DFT-PBEsol run on dicalcium cuprate in Immm, chlorine atom occupying an oxygen lattice site (next to 2 Cu), on 1 of 15 sublattice sites finished: substitution energy = 2.95 eV
DFT-PBEsol run on Ga4NPAs2 in Pmm2, silicon atom occupying a phosphorus lattice site, on 1 of 4 sublattice sites finished: density of states within about 0.4 eV of the Fermi level = 0.160 states/eV per atom